TaNb2C3 [P-62c] by PBEsol => B0 269 GPa
Mg6GaSn [P4/mmm] by SevenNet-l3i5 (machine-learned potential) => B0 42 GPa
Mg4Pt3AuSb4 [P-43m] by PET-OMAD-S (machine-learned potential) => B0 89 GPa
NiAs-type ScTe by PBEsol => B0 71 GPa
In2AlAs2P [Cm] by PBEsol => B0 65 GPa
MgCdZn3Se5 [R3m] by PET-MAD-S 1.6 (machine-learned potential) => B0 54 GPa
ScGaO3 [Pcca] by MACE-MPA-0+D3(BJ) (machine-learned potential) => B0 117 GPa
YCoP2 [I-4m2] by HSE06 => B0 139 GPa
Sc4In3N7 [R3m] by PET-OMat-S (machine-learned potential) => B0 179 GPa
YFClI [R3m] by rVV10 => B0 34 GPa
CsScS2 [R-3m] by PET-MAD-S 1.6 (machine-learned potential) => B0 50 GPa
In3P2As [Cm] by PBEsol => B0 63 GPa
HfRhCuZn [I-4m2] by PBEsol => B0 170 GPa
BaSrMg2Zn4Ge4 [C2/m] by PET-OMat-S (machine-learned potential) => B0 46 GPa
Hf3ZnCd2Ga6 [C2/m] by PBEsol => B0 109 GPa
Sr3S2Se [P-3m1] by r2SCAN => B0 50 GPa